Computed values

With DFT (r2SCAN), we obtain for a (001) film of CeSbTe (about 9 Å thick, with S for the outermost Te) a D(E) averaged from about 0.2 eV below to about 0.2 eV above E_F of 1.720 states/eV per atom, a near-E_F spin polarization of 97.16 % and a maximum local spin moment of 1.010 Bohr magnetons.

With mTASK, we obtain for a (100) slab of monoclinic Pd4Cu3Sn2 intermetallic [C2/m] (8.0 Å film) (remark: doubtful) a D(E) averaged from about 0.2 eV below to about 0.2 eV above E_F of 0.338 states/eV per atom.

Calculations on a (10-11) film of MgPd6Ga8 intermetallic (about 12 Å thick (on the ordered crystal's own axes), with In for the outermost Ga) with DFT (PBEsol) yield a D(E) averaged from about 0.2 eV below to about 0.2 eV above E_F of 0.307 states/eV per atom.

With TM, we obtain for orthorhombic titanium sulfide Ti3S [Cmcm] a D(E) averaged from about 0.2 eV below to about 0.2 eV above E_F of 0.741 states/eV per atom.

Calculations on a (110) slab of cubic MgPd2Cu intermetallic [Fm-3m] (6.4 Å film) with DFT (r2SCAN) yield a D(E) averaged from about 0.2 eV below to about 0.2 eV above E_F of 0.302 states/eV per atom.

With DFT (r2SCAN), we obtain for a (110) slab of tetragonal Cr4Al intermetallic [I4/m] (9.0 Å film) a D(E) averaged from about 0.2 eV below to about 0.2 eV above E_F of 0.641 states/eV per atom.

With hybrid DFT (HSE06), we obtain for a (010) slab of monoclinic zirconium tantalum silicide Zr2Ta3Si4 [P21/c] (3.4 Å film) a D(E) averaged from about 0.2 eV below to about 0.2 eV above E_F of 0.572 states/eV per atom.

Calculations on the (110) surface of SrCa2Au [P4mm] (5.3 Å film) with r2SCAN+SOC yield a D(E) averaged from about 0.2 eV below to about 0.2 eV above E_F of 0.873 states/eV per atom.

With r2SCAN+SOC, we obtain for a (11-20) slab of trigonal barium yttrium zinc germanide BaYZn2Ge2 [P-3m1] (6.4 Å film) a D(E) averaged from about 0.2 eV below to about 0.2 eV above E_F of 0.429 states/eV per atom.

Calculations on a (110) slab of tetragonal La4YGa5 intermetallic [P4/mmm] (10.3 Å film) with r2SCAN+SOC yield a D(E) averaged from about 0.2 eV below to about 0.2 eV above E_F of 0.669 states/eV per atom.

With LDA (VWN), we obtain for orthorhombic Zr3Sn intermetallic [Cmcm] a D(E) averaged from about 0.2 eV below to about 0.2 eV above E_F of 0.967 states/eV per atom.

Calculations on a (010) slab of monoclinic cobalt manganese sulfide CoMnS3 [P21/m] (6.5 Å film) with PBEsol+SOC (remark: doubtful) yield a D(E) averaged from about 0.2 eV below to about 0.2 eV above E_F of 0.714 states/eV per atom, a maximum local spin moment of 1.823 Bohr magnetons and a largest magnitude of the atomic orbital moment μ_L of 0.012 Bohr magnetons.

Calculations on a (100) slab of orthorhombic barium copper silicide BaCu2Si [Pmmn] (12.5 Å film) with rev-vdW-DF2 (remark: doubtful) yield a D(E) averaged from about 0.2 eV below to about 0.2 eV above E_F of 0.411 states/eV per atom.

Calculations on a (100) slab of tetragonal hafnium palladium germanide Hf2PdGe2 [P4/mbm] (6.5 Å film) with DFT (r2SCAN) yield a D(E) averaged from about 0.2 eV below to about 0.2 eV above E_F of 0.386 states/eV per atom.

Calculations on a (10-10) slab of rhombohedral platinum aluminum silicide PtAl4Si [R-3m] (3.7 Å film) with DFT (PBEsol) yield a D(E) averaged from about 0.2 eV below to about 0.2 eV above E_F of 0.417 states/eV per atom.

Calculations on MoSi2-type AlAu2 [I4/mmm] with vdW-DF-cx yield a D(E) averaged from about 0.2 eV below to about 0.2 eV above E_F of 0.233 states/eV per atom and an average Fermi velocity of 11.87 10⁵ m/s.

Calculations on a (100) film of VRh2 (about 10 Å thick, with Ni for the outermost Rh) with DFT (r2SCAN) yield a D(E) averaged from about 0.2 eV below to about 0.2 eV above E_F of 1.018 states/eV per atom.

Calculations on tetragonal neptunium iridium silicide NpIr2Si2 [P4/nmm] with DFT (LDA) (remark: not the ground state) yield a D(E) averaged from about 0.2 eV below to about 0.2 eV above E_F of 2.278 states/eV per atom, a near-E_F spin polarization of 78.58 % and a maximum local spin moment of 3.282 Bohr magnetons.

Calculations on the (101) surface of La3Zn2 [I4/mmm] (11.0 Å film) with vdW-DF3-opt2 yield a D(E) averaged from about 0.2 eV below to about 0.2 eV above E_F of 1.213 states/eV per atom.

Calculations on tetragonal magnesium ruthenium germanide MgRu2Ge2 [I4/mmm] with DFT (PBEsol) yield a D(E) averaged from about 0.2 eV below to about 0.2 eV above E_F of 0.254 states/eV per atom, a VRH shear modulus G of 34.42 GPa, a VRH Young's modulus of 95.45 GPa, a C11 of 182.7 GPa, a C12 of 130.0 GPa and a C13 of 107.7 GPa.

Calculations on a (101) slab of tetragonal Mo4BSi [P4/mcc] (7.4 Å film) with hybrid DFT (HSE06) yield a D(E) averaged from about 0.2 eV below to about 0.2 eV above E_F of 0.402 states/eV per atom.

Calculations on tetragonal ZrTiCu intermetallic [I4mm] with DFT (LDA) yield a D(E) averaged from about 0.2 eV below to about 0.2 eV above E_F of 0.681 states/eV per atom and an average Fermi velocity of 3.261 10⁵ m/s.

Calculations on a (11-20) film of Mn2FeCo intermetallic (about 7 Å thick, with Ti for the outermost Mn) with DFT (LDA) (remark: doubtful) yield a D(E) averaged from about 0.2 eV below to about 0.2 eV above E_F of 1.476 states/eV per atom, a near-E_F spin polarization of -2.91 % and a maximum local spin moment of 2.615 Bohr magnetons.

Calculations on a (110) slab of monoclinic La3IrPt intermetallic [C2/m] (8.2 Å film) with optB88-vdW yield a D(E) averaged from about 0.2 eV below to about 0.2 eV above E_F of 0.908 states/eV per atom.

Calculations on a (100) slab of tetragonal dihafnium silicide [I4/mcm] (9.8 Å film) with DFT (LDA) yield a D(E) averaged from about 0.2 eV below to about 0.2 eV above E_F of 0.688 states/eV per atom.

Calculations on cubic TiNb2Mo intermetallic [Fm-3m] with DFT (r2SCAN) yield a D(E) averaged from about 0.2 eV below to about 0.2 eV above E_F of 1.454 states/eV per atom and an average Fermi velocity of 4.526 10⁵ m/s.

With DFT (r2SCAN), we obtain for a (110) slab of tetragonal PdNi2Al3 intermetallic [P4/mmm] (4.1 Å film) a D(E) averaged from about 0.2 eV below to about 0.2 eV above E_F of 0.545 states/eV per atom.

With DFT (PBEsol), we obtain for a (110) slab of cubic ScRuNiZn intermetallic [F-43m] (6.4 Å film) a D(E) averaged from about 0.2 eV below to about 0.2 eV above E_F of 0.935 states/eV per atom.

With DFT (r2SCAN), we obtain for a (110) film of Ir2ZnAl (about 13 Å thick, with Cu for the outermost Ir) (remark: doubtful) a D(E) averaged from about 0.2 eV below to about 0.2 eV above E_F of 0.296 states/eV per atom.

Calculations on a (11-20) slab of hexagonal calcium lanthanum nickel germanide CaLaNi4Ge2 [P-6m2] (4.1 Å film) with HSEsol yield a D(E) averaged from about 0.2 eV below to about 0.2 eV above E_F of 0.562 states/eV per atom.

With DFT (r2SCAN), we obtain for trigonal chromium indium chloride Cr2InCl6 [P-31m] a D(E) averaged from about 0.2 eV below to about 0.2 eV above E_F of 0.779 states/eV per atom and a near-E_F spin polarization of 100 %.

Calculations on a (010) slab of orthorhombic CaAuZn2 intermetallic [Cmcm] (9.9 Å film) with HSEsol (remark: doubtful) yield a D(E) averaged from about 0.2 eV below to about 0.2 eV above E_F of 0.480 states/eV per atom.